MgZn4SeTe4 (space group Imm2) was studied in r²SCAN+D3(BJ) (remark: doubtful: it includes the strain energy of another functional's geometry), where its formation energy equals -0.69 eV per atom.

Within rVV10, InSnO$_{3}$ (space group No. 162) is found to have a formation energy of -1.50 eV per atom.

CdMgPtSb (space group F-43m) was studied in PBEsol, where its formation energy equals -0.14 eV per atom.

Cs$_{2}$Sn$_{2}$Cl$_{5}$I (space group No. 38) was studied in HSE06, where its formation energy equals -1.44 eV per atom.

InAl2NP2 (space group I-4m2) was studied in MACE-MPA-0 (machine-learned potential), where its formation energy equals -0.51 eV per atom.

ScZnNiIn (space group No. 216) was studied in LDA, where its formation energy equals -0.42 eV per atom.

Within HSE06, Li$_{2}$RuZnC$_{6}$N$_{6}$ (space group No. 225) is found to have a formation energy of 0.05 eV per atom.

Within HSE06, Sc$_{3}$C$_{2}$ (space group No. 167) is found to have a formation energy of -0.55 eV per atom.